Simulation summary

DFT-PBEsol gives Co substituting for Al in θ-Al2Cu (remark: not checked against measurements) a lowest principal elastic dipole moment (positive sign: defect expands the lattice) of -9.4 eV, a middle principal value of the elastic dipole tensor Pij (positive = expands the crystal) of -5.0 eV and a highest principal component of the elastic dipole tensor, P_max (positive for expansion of the host) of -2.8 eV.

rev-vdW-DF2 with HSE06 band edges gives Mg on Al's site in In3AlAs4 [P-43m] (an ordered alloy, with the pure elements as reservoirs) (remark: not checked against measurements) an E_form (EF at midgap) of 0.42 eV and a thermodynamically stable charge state at EF = E_VBM + Eg/2 of -1 e.

r2SCAN+rVV10 with PBEsol's Born charges and ε∞ predicts that a Ruddlesden-Popper Sr3Ti2O7 supercell (2 f.u.) containing 1 Al and 1 Nb on the Ti sublattice (lowest arrangement found, stress-free, space group Amm2, the ideal Ruddlesden-Popper cell's axes a ≤ b, single domain at 0 K and fixed strain) (remark: this method missed its lab check) has an average static dielectric constant of 44.6, an εs along a of 56.6, an εb(0) of 56.6 and a static relative permittivity along the c axis of 20.4.

DFT-r2SCAN gives a Ga atom (bonded to 4 O; 3.12 Å from the defect) at an O vacancy holding two H (charge 0; as two H on metals; the missing O was bonded to 3 In; nearest metals In at 1.7 Å, In at 2.3 Å, In at 2.3 Å, In at 3.1 Å and In at 3.6 Å) in a-InGaZnO (In:Ga:Zn = 10:1:1) (remark: such values missed their lab check; a learned potential made the glass; the sign means little, as η is near 1) a nuclear quadrupole coupling constant C_Q of ⁷¹Ga of -14.1 MHz and an electric-field-gradient (EFG) asymmetry η of 0.96.

r2SCAN+rVV10//rev-vdW-DF2 gives SiH3SiH2 on (CH3)3CN/Mo(110) at a precoverage of 2.9 (CH3)3CN/nm² (1.75 nm² cell) (remark: the same calculation in rev-vdW-DF2 missed its lab check on clean surfaces; an adsorbed state may be short-lived) a formation energy with SiH4(g) and H2(g) as reference states of -2.39 eV.

harmonic transition-state theory on RPBE//rev-vdW-DF2 gives the reaction H2* → 2 H* on Ru(0001) precovered with 1.3 dmbd per nm² (1.59 nm² cell, dmbd: 2,3-dimethylbutadiene) a log10 k_fwd (s⁻¹) at 200 °C of 13.0, a log10 k_fwd (s⁻¹) at 300 °C of 13.1, a log10 k_fwd (s⁻¹) at 400 °C of 13.1, a log₁₀(k_−1/s⁻¹), reverse step, per site with θ = 1 for each reacting adsorbate, T = 300 °C of 6.9 and a log10 of the reactive uptake coefficient at 300 °C, excluding site blocking by the layer of -0.2.

DFT-HSE06 gives an O2 molecule at an interstitial site in amorphous InGaZnO with an In:Ga:Zn ratio of 1:4:1 (at a site beside a void where it rests at charge 0 as a triplet O2 molecule, with O bonded to no metal, and O bonded to no metal) (remark: a learned potential made the glass; not checked against measurements, and a related check on crystals missed; one site in one model) an effective correlation energy U_eff of 0.46 eV.

ωB97M-V/C-PCM//B3LYP-D4 predicts that the breaking of the Si-N bond by OH⁻(aq) in SiN_x modeled as the cluster SiF3-NHSiH3 (3 further explicit waters, etchant at 1 mol/L, associative path) (remark: this method missed its lab check) has a G_rel of the reactant complex (RC) at 25 °C, with the infinitely separated reactants set to zero of 3.9 kJ mol⁻¹, a G(TS1) − G(separated reactants) for Si–O bond formation with H transfer at 25 °C of 27.2 kJ mol⁻¹, a ΔG of the first intermediate (adduct) vs. separated reactants at 25 °C of -78.0 kJ mol⁻¹, a ΔG of TS2 vs. separated reactants (H transfer, 25 °C) of -16.8 kJ mol⁻¹, a ΔG of the second intermediate vs. separated reactants (adduct, 25 °C) of -23.7 kJ mol⁻¹ and a relative Gibbs energy of intermediate 3 (adduct, 25 °C, separated reactants = 0) of -40.3 kJ mol⁻¹.